Computed values

* barium calcium molybdenum oxide Ba$_{4}$CaMo$_{3}$O$_{12}$ (space group No. 71): r²SCAN+U electrons per atom (filled shells, Ba 5p) 5.9, band centre from the valence band top (filled shells, Ba 5p) -12.49 eV, electrons per atom (filled shells, Mo 4d) 3.6, band centre from the valence band top (filled shells, Mo 4d) -4.86 eV, electrons per atom (filled shells, O 2p) 5.0, band centre from the valence band top (filled shells, O 2p) -3.85 eV